hydroxylated α-Al2O3(0001), with 15.3 bridging OH per nm², band of the bend of OH bonded to two Al and Hf (mixed with the bend of OH bonded to two Al; the lower in wavenumber of 2 such; 2 modes per cell) at the reacting site before the step O-H* + (O)2HfCl2* → (O)3HfCl* + HCl (earlier: HfCl4 binds at O-H and loses Cl as HCl, then the grafted group loses Cl as HCl to another O-H), 1.4 nm² cell by rev-vdW-DF2 (remark: such values missed their lab check in r2SCAN+rVV10) → harmonic wavenumber (intensity-weighted mean) 746 cm-1
4H-SiC [P63mc], Cl on C's site next to N on C's site, in its lowest form at each charge by DFT-HSE06 (remark: not checked against measurements) → lowest principal value of the elastic dipole (positive if it expands the crystal) (charge +2, Fermi level at the valence band top) 3.8 eV, middle principal value of the elastic dipole (positive if it expands the crystal) (charge +2, Fermi level at the valence band top) 12.7 eV, highest principal value of the elastic dipole (positive if it expands the crystal) (charge +2, Fermi level at the valence band top) 33.6 eV
bimolecular gas-phase exchange NbHCl₄ + SiH₄ → NbH₂Cl₃ + SiH₃Cl by transition-state theory with Eckart tunneling on PW6B95-D3(BJ)//ωB97X-D3(BJ) (remark: not checked against measurements) → log10 of the rate constant in cm³ molecule⁻¹ s⁻¹ (100 °C, high-pressure limit) -24.8, log10 of the rate constant in cm³ molecule⁻¹ s⁻¹ (200 °C, high-pressure limit) -22.4, log10 of the rate constant in cm³ molecule⁻¹ s⁻¹ (300 °C, high-pressure limit) -20.8, log10 of the rate constant in cm³ molecule⁻¹ s⁻¹ (400 °C, high-pressure limit) -19.7
B-niobium pentoxide [C2/c], potassium-for-niobium substitution by DD-RSH-CAM → zero phonon line (hole capture at charge -2) 2.60 eV, relaxation energy (hole capture at charge -2) 1.49 eV, mean phonon energy (hole capture at charge -2) 80 meV, lower bound on the Huang Rhys factor (hole capture at charge -2) 18.5, classical barrier to nonradiative capture (hole capture at charge -2) 0.21 eV, emission peak if radiative (hole capture at charge -2) 1.11 eV
a-InGaZnO (In:Ga:Zn = 3:2:1), In atom (bonded to 6 O; 3.15 Å from the defect) at interstitial H (charge -1; as H on metal; nearest metals In at 1.8 Å, In at 1.9 Å, Zn at 3.0 Å, In at 3.2 Å and Ga at 3.2 Å) by HSE06 on r²SCAN geometries (remark: such values missed their lab check, which had only other elements; a learned potential made the glass; usually not the lowest form at this charge; includes a lasting rearrangement of the glass) → quadrupole coupling C_Q of ¹¹⁵In 155 MHz
aqueous-phase reaction between HF and SiF₃(SiH₂PH₂) forming SiF₄ and SiH₃(PH₂), solutes in molecular (undissociated) form, 1 M in pure water, implicit solvation only by ωB97M-V/SMD//B3LYP-D4 (remark: checked against only a few measurements; the continuum hydrates HF too weakly) → Gibbs energy of reaction at 25 °C -130.0 kJ/mol, electronic energy of reaction -120.9 kJ/mol
a-InGaZnO (In:Ga:Zn = 1:4:1), Ga atom (bonded to 4 O at 1.83 to 2.01 Å), pristine, quenched model 7 by DFT-r2SCAN (remark: such values missed their lab check; a learned potential made the glass; the sign means little, as η is near 1) → quadrupole coupling C_Q of ⁷¹Ga 25.4 MHz, field-gradient asymmetry η 0.91
initial complex formed by YCl₃ and SiHCl₃ en route to Y(SiCl₃)Cl₂ and HCl via gas-phase silylation, calculated as a singlet by ωB97X-D3(BJ) → H-Cl distance (bond that the reaction forms) 3.07 Å, H-Cl Mayer bond order (bond that the reaction forms) 0.00